Computed values

When SiHI$_{2}$ at Ni-terminated Ni$_{2}$Si(100) (δ phase, b < a < c axis convention) precovered by 2.9 CH$_{2}$CHCH$_{2}$ per nm² (slab area 1.05 × 10⁻¹⁴ cm² per cell) is calculated with RPBE//rev-vdW-DF2 (remark: the same calculation in rev-vdW-DF2 missed its lab check on clean surfaces; the layer rearranges into a higher form than its reference, and a lower one may exist), the formation energy (against HI(g), SiH4(g) and H2(g)) is -1.01 eV.
We ran r2SCAN on a potassium-on-molybdenum substitution in molybdenum monocarbide (space group P-6m2, no. 187) (rich limits from the elemental reference phases or the onset of spontaneous vacancy formation, neglecting secondary compound phases) (remark: not checked against measurements) and found that its solution energy (Mo-rich, K from bulk K) is 10.08 eV and its solution energy (C-rich, K from bulk K) is 9.65 eV.
We ran HSE06 on r2SCAN+rVV10 geometries on Lu-doped polar orthorhombic ZrO$_{2}$ (Pca2₁) with Lu on 6.25% of cation sites and charge-compensating vacancies on 1.56% of O sites (ε = +2% (biaxial), (111) film, Zr$_{30}$Lu$_{2}$O$_{63}$ SQS supercell, uniform P reversal, spacer and polar layers trading places) (remark: not checked against measurements) and found that its switching barrier is 15.6 meV per formula unit.
We ran r2SCAN+rVV10 on a gain peak (mostly the twist of CH2 bonded to two C) in the infrared difference spectrum (after less before, reacting groups only, field normal to the surface, 20 cm-1 line width) of the step Ru(chd)(CO)3 → Ru(chd)(CO)2* + CO (chd = 1,3-cyclohexadiene) on α-cristobalite SiO2(101) with 4.9 single silanols per nm² (1.6 nm² cell) (remark: not checked against measurements; the product may have lower forms) and found that its infrared intensity gained (per cell, as that of one line of the same height) is 4.6 km/mol.
When *CHCHCCCHCHCC → *CCHCCCHCHCC + *H over Rh(100) is calculated with rev-vdW-DF2 (remark: this method missed its lab check), the activation barrier from the adsorbed reactant is 0.70 eV.
When an F atom (in F5Mo; bonded to Mo, and to 2 La of the surface; F-Mo 2.07 Å, F-surface La 2.70 to 2.71 Å) of reacted MoF6 (split into F5MoO (with O from the slab, on La) and F (on La)) on clean hexagonal La$_{2}$O$_{3}$(0001) (adsorption density 0.83 nm⁻²) is calculated with r2SCAN ΔSCF on r2SCAN+rVV10 geometries (remark: not checked against measurements; other products may be lower; a little less sure, as it converged slowly), the core-level F 1s binding-energy shift (relative to F bonded to Mo in gaseous MoF6) is -3.47 eV and the final-state (screening) part of the F 1s shift (relative to F bonded to Mo in gaseous MoF6) is -1.02 eV.
When an O atom (of a hydroxyl; neighbours Zn at 2.10 Å (which has 5 O), In at 2.16 Å (6 O), In at 2.23 Å (5 O); H at 0.977 Å; 0.98 Å from the defect) at interstitial H (charge +1; as a hydroxyl; nearest metals Zn at 2.4 Å, Zn at 2.5 Å, Zn at 2.5 Å, In at 2.6 Å and In at 2.7 Å) in a-InGaZnO (In:Ga:Zn = 5:1:3) (1 eV line broadening, absolute energy scale set by the measured peak of ZnO) is calculated with r2SCAN with a full core hole (remark: such values missed their lab check; a learned potential made the glass; the structure isn't a minimum in HSE06; includes a lasting rearrangement of the glass), the onset of the O K-edge absorption (where the cross-section reaches 0.25 Mb) is 533.50 eV, the centroid of the O K-edge absorption (over 528 to 548 eV) is 539.50 eV, the peak energy of the O K-edge absorption (1st of 3 peaks) is 535.6 eV, the peak energy of the O K-edge absorption (2nd of 3 peaks) is 538.7 eV and the peak energy of the O K-edge absorption (3rd of 3 peaks) is 542.7 eV.
When an O vacancy close to the o-HfO$_{2}$(100)/a-SiO$_{2}$ heterointerface (at a depth of 3.3 Å in amorphous SiO$_{2}$ from interface 2, 2-fold coordinated by Si) is calculated with HSE06 (remark: one site in one model; a metastable level; this method missed its lab check; includes rebonding), the vertical level above valence band of orthorhombic HfO2 (charge +1 to 0) is 3.15 eV, the relaxation energy after the vertical transition (charge +1 to 0) is 2.32 eV and the mass-weighted displacement ΔQ between the charge states (+1/0) is 3.5 amu^½ Å.
When Zr(N(CH3)2)3Cp adsorbed on Al-terminated D023-ZrAl3(110) is calculated with rev-vdW-DF2 (remark: this method missed its lab check), the formation energy (against Zr(N(CH3)2)3Cp(g)) is -1.64 eV and the formation energy (against Zr(s), CH4(g), NH3(g) and H2(g)) is 7.50 eV.
When the reactant-side complex (gas-phase ligand exchange, Rh(CH$_{2}$CHCH$_{2}$)(CO)$_{2}$ + Ga(CH$_{3}$)$_{3}$ → Rh(CH$_{3}$)(CO)$_{2}$ + Ga(CH$_{2}$CHCH$_{2}$)(CH$_{3}$)$_{2}$) (singlet state) is calculated with PBE0-D3(BJ)//ωB97X-D3(BJ) (remark: not checked against measurements), the enthalpy at 298 K relative to the separated reactants is -43.6 kJ/mol.
We ran RPBE//rev-vdW-DF2 on the reaction Mo((CH3)3CNH)((CH3)3CN)(NH2)* → Mo((CH3)3CNH2)((CH3)3CN)(NH)* on Mo/N-terminated β-Mo2N(001) (remark: this method puts whole depositions too far uphill; the program warned about an electronic state) and found that its reaction energy (each species adsorbed separately) is 0.29 eV.
When Zn$_{2}$SnO$_{4}$ (P$_{4122}$) with 6.25% of the Zn sites occupied by Zr (1.5×10²¹ cm⁻³) (neutral dopant in a periodic supercell, site coordinated by 6 O, undoped r2SCAN lattice parameters, site symmetry 2, without SOC) is calculated with HSE06 on r2SCAN geometries (remark: not checked against measurements; another form is close in energy, and other methods may prefer it), the band velocity relative to the undoped band's (corrected for the array's band folding, at the Fermi surface) is 0.96, the spectral weight kept by the unfolded band (at the Fermi surface) is 93 %, the share of the band on Zr (at the Fermi surface) is 2.9 % and the share of the band on the replaced atom before doping (at the Fermi surface) is 0.8 %.
We ran LDA + Kubo-Greenwood on PBEsol geometries on randomly placed F atoms on N sites in ZrN (space group Fm-3m) (2.9 per 100 lattice sites, or 6% of the N sites, atoms at rest, averaged over directions) and found that its residual resistivity is 25.1 μΩ cm and its residual resistivity per defect concentration is 8.7 μΩ cm per % of sites.
We ran r2SCAN+rVV10 on BCl3 adsorbed on Ge(100)-(2×1), with one SH and one H on each dimer, and every SH on the same side of the row (coverage 0.78 per nm², intact) and found that its net Bader charge on the adsorbate is -0.20 e and its vacuum level shift on adsorption is 0.29 eV.
We ran rev-vdW-DF2 on the reaction CH3CH2OH* → CH3CHOH* + H* on Mo(110) precovered with 3.6 PF3 per nm² (1.12 nm² cell) (remark: this method missed its lab check on clean surfaces' barriers) and found that its activation barrier from the adsorbed reactant is 0.76 eV, its reverse activation barrier from the separately adsorbed products is 1.12 eV and its energy of the transition state less that on the clean surface, both relative to the gas is -0.24 eV.
When the reaction Si-CH3 + H2S → Si-SH + CH4 of one molecule with one Si-CH3 bond in hydrogenated amorphous silicon carbide (SiC:H) with 42% H (modelled as Si40C44H60) (at one 1.89 Å bond picked for a low product, with the attacked Si bonded to 4 C, and the leaving C to 3 H and 1 Si at angles of 104°, 109° and 122° to the bond) is calculated with r2SCAN on r2SCAN+rVV10 geometries (remark: not checked against measurements; the glass is a bond-switching model), the energy of the molecule beside the bond before it reacts (relative to the free gas and the empty glass) is 0.30 eV.